| crystal | space group | theory | remark | energy relative to the P21/c structure [meV/atom] |
|---|---|---|---|---|
| anatase hafnium oxide | I4_1/amd | revPBE | doubtful: it includes the strain energy of another functional's geometry | -32.42 |